DFT results

PET-OMat-S (machine-learned potential) run on trigonal MoO9W2 (P-3m1), +2.4% biaxial strain in the (11-20) plane finished: total energy per atom referenced to zero strain = 19.39 meV/atom, mean in-plane stress σ_∥ (positive = tensile) = 8.758 GPa
PBE run on CoNbS4, two-dimensional structure, +0.5% uniaxial strain along a shortest lattice vector finished: total energy per atom referenced to zero strain = 0.141 meV/atom, 2D uniaxial stress σ (positive in tension) = 0.463 N/m
non-SCC DFTB (tight binding) run on β-tridymite O2Si (P63/mmc), +1% biaxial strain in the (0001) plane finished: total energy per atom referenced to zero strain = 2.973 meV/atom, mean in-plane stress σ_∥ (positive = tensile) = 2.920 GPa
PET-MAD-S 1.6 (machine-learned potential) run on monoclinic ordered Sn1.5Ge0.5SiN4 (Pm), -3.6% biaxial strain in the (001) plane finished: total energy per atom referenced to zero strain = 22.19 meV/atom, mean in-plane stress σ_∥ (positive = tensile) = -7.832 GPa
LDA run on cubic perovskite CdCsF3, -2.4% biaxial strain in the (001) plane, other dimensions held finished: total energy per atom referenced to zero strain = 12.09 meV/atom, mean in-plane stress σ_∥ (positive = tensile) = -5.126 GPa
PBEsol run on tetragonal Cl6Cs2InLi (P4/mmm), +3.6% uniaxial strain along [110], other dimensions held finished: total energy per atom referenced to zero strain = 4.800 meV/atom, axial stress under uniaxial loading (tensile positive) = 1.569 GPa
PBEsol run on MgInAlO4 (R3m), +0.5% uniaxial strain along [0001] finished: total energy per atom referenced to zero strain = 0.137 meV/atom, axial stress under uniaxial loading (tensile positive) = 0.991 GPa
MACE-MPA-0 (machine-learned potential) run on orthorhombic Co3PtSi4 (Amm2), +3.38% shear strain between [100] and [001] finished: total energy per atom referenced to zero strain = 3.691 meV/atom, shear stress component = 2.914 GPa
SevenNet-l3i5 (machine-learned potential) run on orthorhombic AuInN2Sr4 (Amm2), +1.2% uniaxial strain along [100] finished: total energy per atom referenced to zero strain = 0.623 meV/atom, axial stress under uniaxial loading (tensile positive) = 0.651 GPa
LDA run on tetragonal ordered ZrGe0.5Si0.5O4 (I-4), -3% uniaxial strain along [100], other dimensions held (remark: doubtful) finished: total energy per atom referenced to zero strain = 13.31 meV/atom
PET-OMat-S+D3(BJ) (machine-learned potential) run on rhombohedral ordered InTe0.125S0.125Se0.75 (R3m), -2% biaxial strain in the (0001) plane finished: total energy per atom referenced to zero strain = 5.688 meV/atom, mean in-plane stress σ_∥ (positive = tensile) = -1.580 GPa
rev-vdW-DF2 run on h-BN (P63/mmc), +1.5% uniaxial strain along [1-100], other dimensions held finished: total energy per atom referenced to zero strain = 5.284 meV/atom, axial stress under uniaxial loading (tensile positive) = 12.79 GPa
PET-OMAD-S (machine-learned potential) run on Zn3S2Te (P3m1), +2% biaxial strain in the (0001) plane, other dimensions held finished: total energy per atom referenced to zero strain = 7.883 meV/atom, mean in-plane stress σ_∥ (positive = tensile) = 2.741 GPa
GFN1-xTB (tight binding) run on delta′-NTi2 (I41/amd), +0.8% biaxial strain in the (001) plane finished: total energy per atom referenced to zero strain = 1.087 meV/atom, mean in-plane stress σ_∥ (positive = tensile) = 1.601 GPa
revPBE+D3(BJ) run on AlCl3 (C2/m), -1% biaxial strain in the (001) plane finished: total energy per atom referenced to zero strain = 1.438 meV/atom, mean in-plane stress σ_∥ (positive = tensile) = -1.099 GPa
PET-OMat-S (machine-learned potential) run on hexagonal ordered Ta0.5Nb0.5Co2 (P-6m2), +1.6% biaxial strain in the (0001) plane finished: total energy per atom referenced to zero strain = 7.969 meV/atom, mean in-plane stress σ_∥ (positive = tensile) = 6.059 GPa